[HISS] Nb4Cu3 in Cmmm, No. 65, platinum replacing copper, 1 in 12: density of states N(E) averaged over approximately E_F ± 0.4 eV = 0.649 states/eV per atom
[HISS] FeSi2 in P4/mmm, Ga substituting for Si, 1 in 16: density of states N(E) averaged over approximately E_F ± 0.4 eV = 0.052 states/eV per atom
[PBEsol] Y4In2O in P21/m, No. 11: density of states N(E) averaged over approximately E_F ± 0.4 eV = 0.705 states/eV per atom
[SCAN] Hf2Cr3Al in R-3m, No. 166, neutral aluminum monovacancy, 24-atom cell: density of states N(E) averaged over approximately E_F ± 0.4 eV = 1.168 states/eV per atom
[optB88-vdW] Y3Ir2Pd in Cmmm, No. 65, neutral palladium-on-yttrium antisite (8-fold site), 24-atom cell: density of states N(E) averaged over approximately E_F ± 0.4 eV = 0.476 states/eV per atom
[HSEsol] CaCo5Zn7 in C2, neutral Zn-on-Co antisite (next to 4 Co and 6 Zn), 26-atom cell: density of states N(E) averaged over approximately E_F ± 0.4 eV = 0.251 states/eV per atom, spin polarization ratio near the Fermi energy = 9.26 %, net spin magnetic moment per cell = 14.2 μB, maximum site-projected spin moment = 2.091 μB
[HSE06+D3(BJ)] AuAg2S2 in I4/mmm, No. 139, nitrogen replacing sulfur, 1 in 10: density of states N(E) averaged over approximately E_F ± 0.4 eV = 0.209 states/eV per atom
[r²SCAN] MgGa5 in C2/m, No. 12, neutral boron in an interstitial position, 36-atom cell: density of states N(E) averaged over approximately E_F ± 0.4 eV = 0.340 states/eV per atom
[r²SCAN] Hf2TaSn2Se10 in C2/m, neutral Sn interstitial, 45-atom cell (remark: doubtful: the cells may differ in a second way, such as a distortion that only some of them made, so their differences needn't come from the stated change): density of states N(E) averaged over approximately E_F ± 0.4 eV = 0.213 states/eV per atom
[rVV10] Ta2WVS8 in Imm2, No. 44, neutral tantalum monovacancy, 24-atom cell: density of states N(E) averaged over approximately E_F ± 0.4 eV = 0.535 states/eV per atom
[HSE06] skutterudite SrPt4Ge12, gold replacing platinum, 12.5% Au: density of states N(E) averaged over approximately E_F ± 0.4 eV = 0.403 states/eV per atom
[r²SCAN] Ni2CuAl in R-3m, No. 166, silver replacing nickel (next to 3 Al and 9 Ni), 6.25% Ag: density of states N(E) averaged over approximately E_F ± 0.4 eV = 0.763 states/eV per atom, spin polarization ratio near the Fermi energy = -41.24 %, net spin magnetic moment per cell = 5.254 μB, maximum site-projected spin moment = 0.638 μB
[HSE06] La3LuCo2Sn5 in Cm, No. 8: density of states N(E) averaged over approximately E_F ± 0.4 eV = 0.474 states/eV per atom, mixing energy relative to Lu4Co2Sn5 and La4Co2Sn5 in the C2/m structure = 19.00 meV atom⁻¹
[HSE06] Ti2InN in P63/mmc, Ta substituting for Ti, 1 in 16 (remark: doubtful: the cell isn't fully relaxed): density of states N(E) averaged over approximately E_F ± 0.4 eV = 0.341 states/eV per atom
[r²SCAN] HfGeSe4 in I41/a, No. 88: density of states N(E) averaged over approximately E_F ± 0.4 eV = 0.230 states/eV per atom
[PBEsol] RuSn2 in I4/mcm, No. 140, osmium replacing ruthenium, 12.5% Os: density of states N(E) averaged over approximately E_F ± 0.4 eV = 0.670 states/eV per atom
[r²SCAN] Ag2Cu in P-3m1, No. 164, neutral silver-on-copper antisite (12-fold site), 36-atom cell: density of states N(E) averaged over approximately E_F ± 0.4 eV = 0.267 states/eV per atom
[r²SCAN] Nb12Ga6BC5 in P-31m, No. 162: density of states N(E) averaged over approximately E_F ± 0.4 eV = 0.386 states/eV per atom
[HSE12s] Sc3Ti5N8 in R-3m, No. 166, oxygen replacing nitrogen (next to 3 Sc and 3 Ti), 6.25% O: density of states N(E) averaged over approximately E_F ± 0.4 eV = 0.288 states/eV per atom
[AM05] RuIr3O8 in R-3, No. 148: density of states N(E) averaged over approximately E_F ± 0.4 eV = 0.609 states/eV per atom
[r²SCAN] Fe5Pb in P2/m, No. 10: density of states N(E) averaged over approximately E_F ± 0.4 eV = 0.626 states/eV per atom, spin polarization ratio near the Fermi energy = -46.13 %, maximum site-projected spin moment = 2.803 μB
[r²SCAN] V2MnSi6 in C222, No. 21: density of states N(E) averaged over approximately E_F ± 0.4 eV = 0.289 states/eV per atom, spin polarization ratio near the Fermi energy = -48.06 %, maximum site-projected spin moment = 1.230 μB
[mBEEF] MgYNi4 in F-43m, neutral Ni-on-Y antisite, 24-atom cell: density of states N(E) averaged over approximately E_F ± 0.4 eV = 0.967 states/eV per atom
[r²SCAN] D019 Fe3Ga, magnesium replacing iron, 1 in 18: density of states N(E) averaged over approximately E_F ± 0.4 eV = 0.582 states/eV per atom, spin polarization ratio near the Fermi energy = -41.42 %, net spin magnetic moment per cell = 43 μB, maximum site-projected spin moment = 2.753 μB